Relaxed structures from a DFT study of these cases:
- an O vacancy with 2 Al in place of 2 Hf beside it near the interface of amorphous HfO2 on amorphous In2O3
- an O vacancy near the interface of amorphous HfO2 on amorphous In2O3

They can include metastable forms and reference structures, such as a clean host or a free molecule. Learned potentials proposed many of the starting structures, and made any amorphous part.

A periodic cell (Al2Hf38In52O157, charge +2), relaxed in r2SCAN:
249
Lattice="11 0 0 0 11 0 0 0 26.2338" pbc="T T T"
O 10.862 9.501 0.006
O 9.514 7.147 0.248
Hf 7.705 8.162 0.192
Hf 5.663 5.436 0.34
O 5.834 9.469 0.251
O 0.005 4.591 0.428
In 1.863 5.676 0.472
O 3.959 6.411 0.521
In 9.805 0.246 0.621
O 1.051 0.819 0.585
O 7.71 0.926 0.742
O 2.714 3.675 0.993
O 2.763 9.619 1.138
In 5.73 0.337 1.395
In 0.757 2.898 1.401
In 4.346 8.272 1.379
O 3.777 1.262 1.587
O 6.561 7.16 1.644
O 8.671 9.369 1.631
O 9.899 1.995 1.897
In 10.721 8.317 1.874
In 7.916 2.867 2.06
O 5.614 4.574 2.125
O 1.484 7.138 2.061
In 2.13 0.134 2.457
O 6.104 1.987 2.674
In 4.204 3.044 2.7
O 0.989 4.746 2.934
O 0.227 10.138 3.061
O 8.215 4.679 3.175
O 5.642 10.118 3.2
O 1.366 1.947 3.281
In 7.526 9.155 3.312
O 4.308 7.439 3.362
In 6.406 5.982 3.482
In 10.138 5.35 3.636
O 10.001 7.455 3.712
In 2.408 6.4 3.781
In 10.296 1.417 3.925
O 8.272 1.97 4.094
O 3.512 4.498 4.154
O 7.154 7.593 4.534
O 2.707 10.521 4.486
In 6.361 0.905 4.573
O 4.324 1.99 4.646
In 1.612 3.563 4.667
O 10.456 3.424 4.804
In 4.285 9.019 4.814
O 7.974 10.409 4.888
In 0.827 9.543 5.025
O 2.276 7.998 5.251
In 8.233 3.647 5.393
O 6.382 5.033 5.427
O 1.332 5.54 5.581
O 10.784 0.445 5.685
O 9.252 5.492 5.717
In 8.946 7.52 5.654
In 4.796 3.683 5.823
In 3.237 0.824 6.125
O 5.153 10.675 6.095
O 6.681 2.422 6.175
O 1.864 2.523 6.448
O 10.399 8.842 6.466
O 4.671 7.889 6.58
In 9.074 10.549 6.623
In 10.821 4.811 6.969
In 2.666 6.678 6.976
In 6.007 6.298 7.184
O 4.18 5.141 7.255
O 7.611 7.814 7.284
O 4.237 2.288 7.483
O 9.698 3.028 7.477
In 0.379 1.544 7.564
O 1.929 10.845 7.59
In 6.056 1.336 7.822
In 5.823 9.292 7.843
O 7.481 10.781 7.939
O 1.571 4.926 8.18
O 10.235 6.348 8.284
O 10.212 0.021 8.409
In 2.988 3.535 8.565
O 7.309 5.117 8.646
O 1.782 7.613 8.588
In 0.48 9.216 8.59
O 4.767 10.872 8.905
In 8.464 7.014 9.048
O 5.683 7.519 9.049
In 8.673 3.386 9.335
O 1.519 2.109 9.403
In 2.74 0.272 9.562
O 6.664 2.345 9.577
O 9.668 8.742 9.69
In 0.787 6.024 9.766
O 10.348 4.391 10.049
In 8.786 10.73 9.986
O 4.045 4.269 10.185
In 6.024 4.503 10.212
O 1.488 9.866 10.41
O 6.861 9.909 10.399
In 5.745 0.648 10.747
O 9.366 1.764 10.667
In 6.084 8.024 10.951
O 3.803 1.159 11.129
In 0.367 2.872 11.139
O 8.022 7.071 11.127
O 7.722 4.127 11.351
O 1.566 4.702 11.468
O 0.523 7.169 11.483
In 9.714 8.24 11.822
O 5.642 5.923 11.922
In 3.502 5.026 12.09
In 2.006 8.726 12.112
O 9.031 10.234 12.087
O 3.503 7.296 12.264
In 8.22 2.423 12.427
O 6.716 0.94 12.53
O 10.155 3.783 12.846
O 1.044 1.75 12.855
In 7.816 5.622 12.853
O 5.78 8.647 12.888
In 0.25 5.589 13.002
In 3.279 1.407 13.102
O 4.246 3.31 13.237
Al 5.05 7.041 13.34
O 2.704 10.335 13.256
O 0.195 8.98 13.367
O 9.489 6.81 13.454
In 10.45 10.942 13.487
In 7.103 10.13 13.608
O 9.327 1.685 14.044
O 7.189 3.65 14.151
O 4.036 5.799 14.232
O 1.422 4.285 14.339
O 6.524 6.385 14.343
Hf 0.169 2.746 14.604
O 9.005 9.643 14.691
Hf 5.231 4.16 14.829
O 0.836 6.646 14.797
O 4.002 0.764 15.117
O 0.538 0.588 15.197
O 7 0.601 15.247
Hf 10.439 8.136 15.171
In 2.359 10.494 15.29
O 6.728 8.862 15.507
Hf 8.008 2.36 15.644
O 9.702 3.812 15.65
Hf 2.459 5.664 15.644
O 1.287 8.781 15.831
O 3.502 3.865 15.972
O 9.074 6.707 16.176
O 5.905 2.694 16.345
Hf 7.053 7.09 16.294
Al 5.109 1.034 16.498
O 5.744 5.425 16.524
O 3.286 7.324 16.528
Hf 8.054 10.249 16.524
O 9.196 1.02 16.625
O 0.885 2.504 16.602
O 10.112 9.549 16.962
Hf 9.347 4.911 17.276
Hf 0.105 0.786 17.383
O 1.669 5.114 17.405
O 6.071 10.817 17.432
O 8.037 3.402 17.49
O 1.793 10.466 17.578
O 3.788 1.341 17.733
Hf 2.543 3.172 17.678
Hf 2.124 8.326 17.698
O 7.753 8.496 17.776
Hf 6.221 4.172 17.977
O 0.36 7.43 18.145
O 7.562 5.799 18.206
O 4.34 3.757 18.554
O 10.512 4.48 18.798
Hf 9.737 8.697 18.804
O 8.38 10.526 18.773
O 1.479 1.673 18.932
O 10.086 1.568 19.061
Hf 6.478 9.799 19.097
Hf 2.989 0.268 19.342
O 2.898 6.629 19.336
O 3.143 9.189 19.262
Hf 1.059 5.826 19.427
O 5.773 7.951 19.375
O 2.08 3.95 19.67
O 9.027 7.223 19.925
O 4.949 10.809 19.97
Hf 0.194 2.945 20.134
O 6.154 4.52 20.091
Hf 7.108 6.472 20.201
O 10.465 9.928 20.183
Hf 8.89 0.674 20.43
Hf 4.09 3.705 20.538
Hf 3.974 7.737 20.499
O 7.17 1.857 20.602
O 0.497 7.439 20.705
O 3.646 1.773 20.785
O 7.181 10.287 21.046
O 0.218 4.929 21.214
O 1.889 10.818 21.203
O 9.535 2.545 21.345
O 8.393 5.202 21.296
O 5.422 6.69 21.465
Hf 5.631 0.833 21.596
Hf 0.817 9.162 21.717
Hf 7.433 3.555 21.83
O 3.182 4.804 21.946
Hf 9.862 6.575 21.862
O 1.046 2.503 21.994
O 7.76 7.645 21.999
O 2.761 8.133 22.032
O 5.355 2.905 22.168
O 9.322 0.16 22.359
O 9.99 8.571 22.635
O 4.227 10.975 22.742
Hf 2.424 1.087 22.818
Hf 8.033 9.597 22.874
Hf 1.295 4.462 23.024
O 6.43 4.841 23.195
O 0.649 6.487 23.227
Hf 10.199 1.828 23.294
Hf 6.428 6.857 23.359
O 6.765 0.38 23.505
O 8.184 2.833 23.528
Hf 4.418 4.439 23.612
O 6.14 8.89 23.625
O 0.775 0.642 23.835
O 2.966 2.864 23.79
O 1.141 9.079 23.811
O 9.216 6.316 23.9
O 4.511 6.487 23.911
O 10.741 3.695 24.028
Hf 2.601 7.352 23.978
O 2.487 5.253 24.516
Hf 5.003 10.335 24.533
Hf 10.466 7.908 24.676
O 8.576 9.047 24.793
O 3.108 0.452 24.879
O 3.515 8.936 24.914
O 9.327 1.165 25.029
Hf 7.407 1.827 25.108
In 9.402 4.811 25.362
O 6.863 6.599 25.386
O 4.985 3.887 25.488
O 5.473 1.14 25.59
O 1.288 7.415 25.614
Hf 1.775 10.091 25.574
In 3.543 2.255 25.865
O 7.793 3.689 26.224

A periodic cell (Al2Hf38In52O157, charge +2), relaxed in r2SCAN:
249
Lattice="11 0 0 0 11 0 0 0 26.2338" pbc="T T T"
O 7.766 3.772 0.008
O 10.857 9.52 0.016
O 9.514 7.165 0.247
Hf 7.708 8.19 0.187
Hf 5.72 5.41 0.34
O 5.845 9.484 0.259
O 0.043 4.611 0.416
In 1.897 5.71 0.436
O 4.007 6.394 0.517
In 9.809 0.283 0.599
O 1.054 0.812 0.615
O 7.699 0.968 0.731
O 2.732 3.692 1.003
O 2.794 9.595 1.174
In 5.731 0.341 1.403
In 0.773 2.921 1.421
In 4.388 8.251 1.386
O 3.773 1.258 1.596
O 6.586 7.168 1.648
O 8.669 9.393 1.63
O 9.906 2.022 1.89
In 10.713 8.318 1.879
In 7.912 2.872 2.06
O 5.621 4.57 2.134
O 1.477 7.127 2.054
In 2.138 0.132 2.473
O 6.099 1.991 2.679
In 4.197 3.045 2.702
O 0.973 4.722 2.939
O 0.239 10.124 3.068
O 8.215 4.675 3.188
O 5.649 10.108 3.205
O 1.371 1.945 3.3
In 7.533 9.134 3.309
O 4.322 7.416 3.374
In 6.396 5.983 3.487
In 10.139 5.351 3.655
O 9.976 7.457 3.715
In 2.404 6.388 3.769
In 10.299 1.416 3.916
O 8.272 1.948 4.078
O 3.499 4.487 4.163
O 7.135 7.591 4.547
O 2.72 10.502 4.493
In 6.357 0.886 4.563
O 4.322 1.967 4.638
In 1.596 3.561 4.688
O 10.441 3.411 4.826
In 4.302 8.999 4.831
O 7.966 10.393 4.889
In 0.834 9.536 5.027
O 2.279 7.986 5.243
In 8.224 3.631 5.375
O 6.371 5.011 5.419
O 1.287 5.55 5.56
O 10.792 0.437 5.67
O 9.226 5.483 5.718
In 8.934 7.513 5.666
In 4.801 3.656 5.807
In 3.245 0.802 6.125
O 5.163 10.658 6.115
O 6.698 2.391 6.169
O 1.881 2.519 6.469
O 10.392 8.84 6.466
O 4.654 7.87 6.612
In 9.067 10.559 6.603
In 10.779 4.811 6.981
In 2.642 6.682 6.97
O 4.164 5.118 7.242
In 5.998 6.255 7.178
O 7.589 7.793 7.276
O 4.261 2.265 7.456
O 9.729 2.981 7.492
In 0.392 1.514 7.557
O 1.917 10.827 7.581
In 6.054 1.291 7.802
In 5.822 9.227 7.907
O 7.468 10.728 7.956
O 1.583 4.938 8.122
O 10.182 6.364 8.285
O 10.18 0.014 8.387
In 3 3.538 8.497
O 7.346 5.006 8.59
O 1.766 7.635 8.592
In 0.404 9.19 8.55
O 4.719 10.85 8.896
In 8.38 6.955 9.046
O 5.743 7.419 9.058
O 1.61 2.07 9.414
In 8.807 3.273 9.395
In 2.722 0.231 9.567
O 6.679 2.179 9.611
In 0.755 6.001 9.697
O 9.575 8.776 9.707
In 8.652 10.689 9.927
O 10.529 4.218 10.026
In 6.092 4.304 10.125
O 4.103 3.97 10.193
O 6.768 9.741 10.382
O 1.354 9.925 10.385
In 5.686 0.484 10.737
O 9.28 1.56 10.721
In 5.933 7.812 11.044
O 7.984 7.018 11.129
In 0.657 2.895 11.181
O 7.855 4.013 11.288
O 3.74 0.688 11.387
O 1.743 4.812 11.41
O 0.387 7.138 11.391
O 5.754 5.74 11.716
O 3.511 7.375 11.82
In 9.558 8.252 11.778
In 3.704 5.191 11.933
In 1.807 8.67 11.939
In 8.118 2.282 12.4
O 8.608 10.105 12.423
O 6.419 1.001 12.602
O 10.397 3.696 12.809
In 7.759 5.549 12.766
O 1.564 2.038 12.938
In 0.346 5.547 12.875
O 5.656 8.623 12.937
In 3.683 1.781 13.125
O 0.041 9.03 13.147
O 4.472 3.661 13.229
O 9.513 6.693 13.378
Al 4.156 7.856 13.45
O 2.987 9.167 13.679
In 6.813 10.165 13.686
In 10.121 10.789 13.765
O 9.347 1.71 13.999
O 7.266 3.603 14.068
O 4.073 6.236 14.237
O 1.46 4.437 14.438
Hf 0.286 2.743 14.516
O 6.826 6.127 14.547
O 1.034 6.75 14.552
Hf 5.425 4.518 14.823
O 4.11 0.755 14.947
Hf 10.345 7.828 14.932
O 0.594 0.611 15.013
O 9.189 9.489 15.148
In 2.39 10.508 15.12
O 6.988 0.657 15.307
O 6.705 8.914 15.521
Hf 8.081 2.462 15.627
O 9.782 3.794 15.666
Hf 2.536 5.813 15.663
O 0.913 8.899 15.656
O 3.622 4.061 15.895
O 9.154 6.658 16.157
O 5.974 2.847 16.267
Hf 7.108 7.128 16.325
Al 5.206 1.119 16.402
O 1.075 2.53 16.464
O 9.276 1.018 16.561
O 3.002 7.588 16.567
Hf 8.037 10.354 16.621
O 5.673 5.628 16.666
O 2.126 10.69 17.243
Hf 9.419 4.92 17.3
Hf 0.198 0.871 17.376
O 1.761 5.173 17.41
O 8.076 3.433 17.487
Hf 1.719 8.652 17.541
O 6.062 10.851 17.473
Hf 2.644 3.244 17.598
O 10.754 9.883 17.598
O 3.934 1.466 17.661
O 7.986 8.553 17.728
Hf 6.26 4.256 17.98
O 0.248 7.337 18.107
O 7.646 5.829 18.213
O 4.383 3.872 18.512
O 10.606 4.467 18.781
O 8.37 10.604 18.771
O 1.546 1.674 18.873
Hf 9.819 8.723 18.977
O 10.151 1.591 19.054
Hf 6.503 9.783 19.111
Hf 3.05 0.304 19.217
O 5.812 7.921 19.181
O 2.696 9.227 19.262
Hf 1.166 5.884 19.402
O 2.125 3.924 19.629
O 3.037 6.5 19.599
O 8.939 7.297 20.007
Hf 0.249 2.978 20.121
O 6.152 4.575 20.104
O 4.836 10.469 20.061
Hf 7.076 6.512 20.254
Hf 8.917 0.72 20.443
Hf 3.972 7.961 20.404
O 10.341 10.028 20.396
Hf 4.108 3.755 20.494
O 3.854 1.761 20.562
O 7.147 1.873 20.595
O 0.412 7.578 20.594
O 7.176 10.304 21.039
O 0.27 5 21.173
O 1.888 10.932 21.209
O 9.557 2.586 21.327
O 8.414 5.218 21.289
O 5.41 6.935 21.438
Hf 5.607 0.826 21.568
Hf 0.856 9.24 21.717
Hf 7.416 3.585 21.816
Hf 9.864 6.621 21.86
O 1.086 2.565 21.994
O 3.179 4.754 21.964
O 2.774 8.217 21.996
O 7.773 7.654 22.074
O 5.335 2.915 22.177
O 9.232 0.261 22.421
O 10.003 8.621 22.661
O 4.199 0.062 22.762
Hf 2.363 1.111 22.876
Hf 8.04 9.637 22.89
Hf 1.298 4.518 23.004
O 6.39 4.926 23.094
O 0.702 6.568 23.151
Hf 10.167 1.904 23.303
Hf 6.356 6.936 23.367
O 6.729 0.447 23.5
O 8.152 2.909 23.533
Hf 4.41 4.438 23.599
O 6.142 8.963 23.638
O 0.712 0.706 23.85
O 2.968 2.869 23.836
O 1.168 9.152 23.801
O 9.3 6.353 23.917
O 4.467 6.504 23.87
Hf 2.599 7.397 23.927
O 10.729 3.769 24.006
O 2.47 5.288 24.512
Hf 4.984 10.387 24.533
Hf 10.476 7.964 24.667
O 8.584 9.101 24.808
O 3.067 0.446 24.915
O 3.54 8.945 24.91
O 9.304 1.266 25.049
Hf 7.371 1.884 25.102
In 9.416 4.867 25.391
O 6.859 6.631 25.368
O 5.023 3.889 25.467
O 5.452 1.161 25.609
O 1.314 7.484 25.595
Hf 1.799 10.046 25.637
In 3.535 2.264 25.878

A periodic cell (Al2Hf38In52O157, charge +3, net moment 1 μB), relaxed in r2SCAN:
249
Lattice="11 0 0 0 11 0 0 0 26.2338" pbc="T T T"
O 10.852 9.479 0.008
Hf 7.697 8.144 0.18
Hf 5.633 5.428 0.331
O 9.504 7.144 0.273
O 5.832 9.467 0.252
O 10.972 4.559 0.464
In 1.856 5.612 0.451
In 9.769 0.21 0.608
O 1.045 0.774 0.574
O 3.926 6.388 0.56
O 7.7 0.914 0.731
O 2.695 3.634 0.975
O 2.71 9.545 1.181
In 0.742 2.807 1.281
In 5.736 0.333 1.392
In 4.366 8.268 1.368
O 3.78 1.236 1.582
O 6.529 7.172 1.644
O 8.646 9.376 1.629
O 9.89 1.961 1.881
In 10.661 8.347 1.875
In 7.92 2.869 2.054
O 5.624 4.56 2.114
O 1.462 7.128 2.076
In 2.131 0.13 2.458
O 6.117 1.98 2.675
In 4.212 3.027 2.69
O 1.077 5.004 2.897
O 0.229 10.143 3.063
O 1.375 2.012 3.22
O 8.227 4.694 3.157
O 5.624 10.13 3.208
In 7.495 9.163 3.307
O 4.312 7.473 3.372
In 6.425 5.972 3.466
In 10.145 5.368 3.599
O 9.998 7.469 3.701
In 2.488 6.434 3.837
In 10.316 1.451 3.914
O 8.293 2.005 4.111
O 3.546 4.503 4.143
O 7.144 7.593 4.525
O 2.696 10.552 4.492
In 6.375 0.926 4.579
O 4.331 2.002 4.646
In 1.648 3.596 4.629
O 10.51 3.485 4.719
In 4.295 9.058 4.825
O 7.969 10.418 4.878
In 0.826 9.558 5.028
O 2.292 8.031 5.269
In 8.254 3.671 5.407
O 6.406 5.04 5.42
O 1.397 5.549 5.606
In 8.942 7.533 5.623
O 10.782 0.463 5.674
O 9.298 5.51 5.725
In 4.815 3.692 5.824
In 3.233 0.85 6.126
O 5.154 10.698 6.104
O 6.691 2.438 6.186
O 1.847 2.548 6.424
O 10.402 8.838 6.466
O 4.685 7.909 6.593
In 9.075 10.552 6.611
In 10.88 4.798 6.941
In 2.7 6.701 6.993
In 6.029 6.309 7.171
O 4.203 5.156 7.255
O 7.644 7.804 7.273
O 4.231 2.301 7.482
O 9.711 3.054 7.462
In 0.382 1.558 7.557
O 1.929 10.875 7.603
In 6.05 1.342 7.824
In 5.832 9.307 7.859
O 7.487 10.789 7.933
O 1.583 4.938 8.207
O 10.21 0.038 8.397
O 10.186 6.149 8.429
In 2.998 3.547 8.573
O 7.293 5.12 8.647
O 1.756 7.63 8.567
In 0.496 9.263 8.599
O 4.768 10.884 8.913
In 8.43 7.025 9.075
O 5.75 7.528 9.055
In 8.646 3.416 9.301
O 1.5 2.14 9.408
In 2.743 0.296 9.578
O 6.662 2.352 9.575
O 9.676 8.727 9.656
In 0.876 6.07 9.795
In 8.792 10.748 9.966
O 10.239 4.558 10.094
O 4.033 4.298 10.192
In 6.012 4.522 10.226
O 1.495 9.884 10.419
O 6.868 9.925 10.398
O 9.396 1.836 10.629
In 5.752 0.664 10.756
In 6.082 8.049 10.971
O 3.809 1.179 11.138
In 0.363 2.891 11.14
O 8.024 7.107 11.158
O 7.706 4.145 11.355
O 1.554 4.711 11.445
O 0.533 7.195 11.5
In 9.722 8.272 11.813
O 5.639 5.951 11.919
O 9.093 10.283 12.028
In 3.492 5.031 12.108
In 2.003 8.746 12.135
O 3.482 7.292 12.274
In 8.24 2.448 12.421
O 6.744 0.951 12.53
O 10.162 3.804 12.801
O 1.056 1.785 12.867
In 7.812 5.64 12.858
O 5.745 8.673 12.898
In 0.245 5.619 13
In 3.274 1.411 13.113
O 4.239 3.318 13.234
Al 5.04 7.051 13.346
O 2.7 10.341 13.273
O 0.175 8.998 13.37
O 9.499 6.826 13.468
In 10.453 10.965 13.482
In 7.053 10.153 13.639
O 9.334 1.706 14.045
O 7.188 3.658 14.153
O 4.041 5.797 14.236
O 1.375 4.365 14.349
O 6.523 6.406 14.342
Hf 0.167 2.773 14.598
O 8.965 9.678 14.656
Hf 5.232 4.153 14.831
O 0.879 6.742 14.833
O 4.012 0.765 15.111
O 0.542 0.585 15.196
Hf 10.36 8.152 15.157
O 6.966 0.618 15.271
In 2.367 10.494 15.303
O 6.714 8.869 15.518
Hf 8.01 2.37 15.647
O 9.694 3.826 15.646
Hf 2.479 5.668 15.661
O 1.254 8.734 15.809
O 3.494 3.858 15.964
O 9.053 6.709 16.171
Hf 7.03 7.091 16.304
O 5.905 2.702 16.351
Al 5.129 1.027 16.488
O 5.737 5.418 16.521
O 3.302 7.334 16.53
Hf 8.035 10.252 16.533
O 9.194 1.013 16.618
O 0.879 2.514 16.592
O 10.08 9.508 16.924
Hf 9.34 4.914 17.282
Hf 0.105 0.79 17.363
O 1.682 5.114 17.414
O 6.072 10.811 17.448
O 8.04 3.399 17.494
O 1.781 10.42 17.529
O 3.79 1.323 17.724
Hf 2.547 3.161 17.672
Hf 2.135 8.292 17.719
O 7.736 8.487 17.782
Hf 6.218 4.167 17.977
O 7.554 5.795 18.208
O 0.356 7.416 18.158
O 4.337 3.75 18.552
O 10.513 4.467 18.795
Hf 9.731 8.678 18.794
O 8.384 10.512 18.766
O 1.48 1.649 18.912
O 10.087 1.553 19.053
Hf 6.479 9.781 19.104
Hf 2.998 0.259 19.333
O 2.888 6.636 19.336
O 3.136 9.183 19.265
Hf 1.055 5.81 19.435
O 5.766 7.934 19.385
O 2.078 3.931 19.669
O 9.024 7.214 19.927
O 4.947 10.786 19.979
Hf 0.193 2.926 20.127
O 6.152 4.506 20.094
Hf 7.104 6.458 20.206
O 10.467 9.903 20.177
Hf 8.895 0.654 20.424
Hf 4.088 3.687 20.535
Hf 3.972 7.731 20.51
O 7.173 1.836 20.602
O 0.499 7.415 20.723
O 3.646 1.753 20.778
O 7.185 10.266 21.047
O 0.214 4.907 21.216
O 1.889 10.796 21.201
O 9.539 2.524 21.342
O 8.394 5.185 21.295
O 5.415 6.676 21.476
Hf 5.634 0.815 21.596
Hf 0.813 9.143 21.72
Hf 7.436 3.537 21.825
O 3.182 4.785 21.949
Hf 9.863 6.557 21.865
O 1.046 2.48 21.99
O 7.761 7.623 22.006
O 2.761 8.114 22.049
O 5.356 2.886 22.166
O 9.325 0.136 22.354
O 9.991 8.549 22.645
O 4.227 10.956 22.744
Hf 2.421 1.059 22.811
Hf 8.035 9.575 22.872
Hf 1.294 4.438 23.018
O 6.432 4.819 23.197
O 0.64 6.455 23.243
Hf 10.204 1.8 23.284
Hf 6.424 6.835 23.361
O 6.768 0.36 23.502
O 8.194 2.825 23.527
Hf 4.421 4.411 23.605
O 6.141 8.868 23.634
O 0.774 0.608 23.826
O 2.975 2.832 23.787
O 1.14 9.041 23.827
O 9.21 6.29 23.914
O 4.511 6.457 23.937
O 10.759 3.657 24.043
Hf 2.598 7.322 23.989
O 2.484 5.22 24.519
Hf 5 10.314 24.529
Hf 10.465 7.873 24.684
O 8.577 9.028 24.796
O 3.102 0.412 24.89
O 3.518 8.902 24.939
O 9.327 1.146 25.023
Hf 7.405 1.808 25.094
In 9.396 4.759 25.343
O 6.855 6.58 25.395
O 4.98 3.87 25.49
O 5.47 1.125 25.579
O 1.286 7.379 25.639
Hf 1.773 10.048 25.579
In 3.558 2.226 25.848
O 7.794 3.661 26.22

A periodic cell (Al2Hf38In52O157, charge +4), relaxed in r2SCAN:
249
Lattice="11 0 0 0 11 0 0 0 26.2338" pbc="T T T"
O 10.86 9.475 0
Hf 7.697 8.133 0.2
Hf 5.669 5.414 0.335
O 9.503 7.128 0.252
O 5.822 9.447 0.253
O 10.99 4.555 0.458
In 1.869 5.612 0.453
O 3.953 6.378 0.506
In 9.781 0.214 0.621
O 1.042 0.793 0.578
O 7.704 0.911 0.737
O 2.709 3.642 0.983
O 2.724 9.589 1.138
In 4.32 8.25 1.344
In 5.734 0.317 1.4
In 0.755 2.842 1.363
O 3.785 1.242 1.585
O 6.556 7.118 1.62
O 8.668 9.36 1.623
O 9.895 1.961 1.894
In 10.722 8.311 1.865
O 1.483 7.096 2.027
In 7.92 2.854 2.055
O 5.617 4.547 2.118
In 2.138 0.12 2.458
O 6.119 1.965 2.68
In 4.218 3.02 2.705
O 1.025 4.799 2.939
O 0.237 10.126 3.057
O 8.216 4.669 3.166
O 5.649 10.119 3.216
O 1.378 1.955 3.258
O 4.318 7.436 3.34
In 7.532 9.168 3.313
In 6.401 5.974 3.467
In 10.137 5.344 3.599
O 10.028 7.445 3.696
In 2.438 6.398 3.775
In 10.309 1.408 3.92
O 8.287 1.977 4.105
O 3.534 4.487 4.152
O 7.169 7.585 4.504
O 2.721 10.522 4.486
In 6.378 0.905 4.586
O 4.349 1.983 4.656
In 1.634 3.562 4.652
O 10.482 3.432 4.768
In 4.303 9.016 4.8
O 7.995 10.413 4.889
In 0.846 9.539 5.019
O 2.301 7.995 5.233
In 8.234 3.664 5.377
O 6.392 5.034 5.418
O 1.373 5.537 5.586
In 8.966 7.522 5.619
O 10.811 0.449 5.68
O 9.275 5.492 5.699
In 4.812 3.678 5.832
In 3.262 0.82 6.125
O 5.174 10.661 6.098
O 6.701 2.429 6.191
O 1.895 2.531 6.436
O 10.423 8.835 6.459
O 4.684 7.882 6.587
In 9.103 10.547 6.618
In 10.85 4.818 6.94
In 2.697 6.678 6.959
In 6.038 6.303 7.164
O 7.636 7.822 7.234
O 4.211 5.141 7.27
O 4.255 2.277 7.5
O 9.744 3.052 7.491
In 0.413 1.563 7.554
O 1.963 10.852 7.597
In 6.089 1.354 7.85
In 5.854 9.305 7.803
O 7.519 10.792 7.954
O 1.579 4.919 8.184
O 10.196 6.282 8.321
O 10.255 0.043 8.39
In 3.015 3.546 8.566
O 1.78 7.615 8.556
In 0.51 9.243 8.578
O 7.324 5.136 8.661
O 4.83 10.865 8.928
In 8.434 7.064 9.049
O 5.836 7.56 9.064
In 8.693 3.455 9.323
O 1.549 2.115 9.414
In 2.788 0.266 9.554
O 6.691 2.366 9.606
O 9.672 8.75 9.633
In 0.817 6.06 9.738
In 8.832 10.794 9.941
O 10.329 4.489 10.114
O 4.061 4.28 10.196
In 6.036 4.529 10.225
O 1.533 9.857 10.404
O 6.952 9.966 10.503
O 9.404 1.86 10.644
In 5.786 0.672 10.778
In 6.144 8.093 10.982
In 0.389 2.887 11.112
O 3.825 1.095 11.163
O 8.065 7.124 11.185
O 7.711 4.17 11.395
O 1.579 4.719 11.446
O 0.51 7.214 11.457
In 9.728 8.334 11.785
O 5.629 6.002 11.913
O 9.274 10.372 11.957
In 3.511 5.043 12.089
In 1.983 8.739 12.13
In 8.253 2.448 12.427
O 3.393 7.247 12.404
O 6.74 0.97 12.584
O 10.152 3.812 12.837
O 1.104 1.91 12.922
In 0.214 5.624 12.866
In 7.808 5.667 12.879
O 5.611 8.731 12.87
In 3.252 1.383 13.108
O 4.2 3.29 13.204
O 2.608 10.335 13.307
Al 5.029 7.065 13.352
O 0.135 8.985 13.406
O 9.553 6.817 13.501
In 10.459 10.992 13.509
In 6.847 10.185 13.735
O 9.355 1.754 14.087
O 7.161 3.669 14.175
O 4.132 5.739 14.265
O 6.604 6.607 14.307
O 1.218 4.666 14.454
Hf 0.154 2.872 14.598
O 8.845 9.688 14.615
Hf 5.183 4.019 14.823
O 4.051 0.725 15.093
O 1.088 7.128 15.1
Hf 10.173 8.191 15.114
O 0.543 0.57 15.205
O 6.923 0.658 15.322
In 2.376 10.473 15.332
O 6.586 8.946 15.579
Hf 8.007 2.403 15.674
O 9.656 3.869 15.672
Hf 2.578 5.66 15.704
O 1.192 8.46 15.745
O 3.441 3.777 15.933
O 8.991 6.738 16.164
Hf 6.946 7.122 16.296
O 5.886 2.695 16.386
O 5.728 5.388 16.448
Al 5.134 1.01 16.5
O 3.374 7.362 16.543
O 9.179 1.022 16.626
O 0.847 2.531 16.583
Hf 7.992 10.282 16.564
O 10.041 9.506 16.874
Hf 0.088 0.775 17.336
Hf 9.295 4.953 17.306
O 1.754 5.124 17.436
O 1.758 10.306 17.405
O 8.019 3.417 17.521
O 6.079 10.847 17.508
O 3.763 1.292 17.714
Hf 2.524 3.12 17.685
Hf 2.157 8.229 17.758
O 7.715 8.502 17.768
Hf 6.187 4.183 17.964
O 7.498 5.824 18.192
O 0.344 7.393 18.178
O 4.311 3.751 18.534
O 10.515 4.473 18.773
Hf 9.723 8.67 18.767
O 8.392 10.503 18.77
O 1.467 1.597 18.882
O 10.079 1.547 19.044
Hf 6.482 9.77 19.13
O 2.873 6.663 19.329
O 3.097 9.191 19.276
Hf 3.004 0.253 19.367
Hf 1.051 5.786 19.447
O 5.747 7.93 19.363
O 2.061 3.894 19.667
O 9.009 7.223 19.91
O 4.934 10.739 20.018
Hf 0.176 2.912 20.125
O 6.129 4.507 20.084
O 10.5 9.877 20.137
Hf 7.086 6.456 20.211
Hf 8.885 0.661 20.424
Hf 4.092 3.679 20.529
Hf 3.971 7.746 20.518
O 7.166 1.831 20.599
O 0.497 7.388 20.738
O 3.648 1.741 20.763
O 7.197 10.265 21.049
O 0.203 4.886 21.212
O 1.88 10.805 21.208
O 9.53 2.524 21.338
O 8.39 5.177 21.264
O 5.406 6.69 21.463
Hf 5.64 0.807 21.618
Hf 0.808 9.145 21.716
Hf 7.43 3.536 21.825
O 3.183 4.788 21.92
Hf 9.845 6.551 21.862
O 1.037 2.465 21.982
O 7.758 7.611 22.006
O 2.75 8.133 22.041
O 5.349 2.882 22.16
O 9.344 0.129 22.341
O 9.982 8.548 22.628
Hf 2.42 1.067 22.823
O 4.219 10.962 22.75
Hf 8.037 9.578 22.876
Hf 1.302 4.417 23.012
O 6.424 4.834 23.166
O 0.674 6.468 23.195
Hf 10.194 1.804 23.295
Hf 6.407 6.85 23.364
O 6.766 0.366 23.493
O 8.186 2.817 23.521
Hf 4.415 4.422 23.598
O 6.13 8.882 23.612
O 2.959 2.851 23.768
O 1.125 9.057 23.822
O 0.778 0.62 23.854
O 9.248 6.285 23.901
O 4.495 6.473 23.901
O 10.752 3.668 24.032
Hf 2.592 7.335 23.979
O 2.486 5.224 24.502
Hf 4.996 10.315 24.539
Hf 10.447 7.901 24.679
O 8.566 9.024 24.792
O 3.112 0.449 24.883
O 3.494 8.922 24.928
O 9.319 1.136 25.021
Hf 7.403 1.816 25.107
In 9.409 4.786 25.369
O 6.866 6.577 25.37
O 4.995 3.866 25.467
O 5.478 1.117 25.585
O 1.248 7.331 25.599
Hf 1.757 10.108 25.558
In 3.566 2.245 25.859
O 7.792 3.673 26.22
